At the PET-OMat-S (machine-learned potential) level, ordered BaIn0.5Al0.5 (#160) (remark: without LO-TO splitting) shows a highest Γ-point phonon frequency of 263 1/cm.
At the PET-OMAD-S (machine-learned potential) level, Sr2Pd2Ag (#71) (remark: without LO-TO splitting) shows a highest Γ-point phonon frequency of 170 1/cm.